According to HSE06 + SOC, the GaAs0.8125Sb0.1875/AlAs interface, coherently strained to (110)-oriented GaAs has an electron barrier from the first layer into the second of 0.033 eV, a hole barrier from the first layer into the second of 0.894 eV, a computed first layer's gap of 1.042 eV and a computed second layer's gap of 1.969 eV.

According to HSE06 + SOC, the Zn0.5Mg0.5Se0.5Te0.5/InP interface, coherently strained to (110)-oriented InP (remark: this method failed a lab check: barrier for electrons) has an electron barrier from the first layer into the second of -0.744 eV.

At the HSE06 + SOC level, InAs/In0.6875Al0.3125As0.6875Sb0.3125 on GaSb(001) shows an electron barrier from the first layer into the second of 0.492 eV, a hole barrier from the first layer into the second of -0.139 eV, a computed first layer's gap of 0.263 eV and a computed second layer's gap of 0.616 eV.

At the HSE06 + SOC level, the Al0.375Ga0.625As0.5625Sb0.4375/GaAs0.75Sb0.25 interface, coherently strained to (001)-oriented InP shows an electron barrier from the first layer into the second of -0.485 eV, a hole barrier from the first layer into the second of -0.131 eV, a computed first layer's gap of 1.216 eV and a computed second layer's gap of 0.600 eV.

At the HSE06 + SOC level, the Al0.5Ga0.5As0.4375Sb0.5625/Al0.375Ga0.625As0.625Sb0.375 interface, coherently strained to (110)-oriented InP shows an electron barrier from the first layer into the second of -0.308 eV, a hole barrier from the first layer into the second of 0.101 eV, a computed first layer's gap of 1.381 eV and a computed second layer's gap of 1.174 eV.

According to a dielectric-dependent hybrid + SOC, the β-Al0.25Ga1.75O3/β-Al1.25In0.25Ga0.5O3 interface, coherently strained to (001)-oriented β-Ga2O3 has an electron barrier from the first layer into the second of 0.473 eV, a computed first layer's gap of 5.231 eV and a computed second layer's gap of 5.923 eV.

At the a dielectric-dependent hybrid + SOC level, KNbO3/LaGa0.5Sc0.5O3 on SrTiO3(001) (remark: this method failed a lab check: barrier for electrons) shows an electron barrier from the first layer into the second of 3.745 eV.

According to HSE06 + SOC, the Al0.3125Ga0.6875N/In0.0625Al0.4375Ga0.5N interface, coherently strained to (10−10)-oriented GaN has an electron barrier from the first layer into the second of -0.030 eV, a computed first layer's gap of 3.695 eV and a computed second layer's gap of 3.730 eV.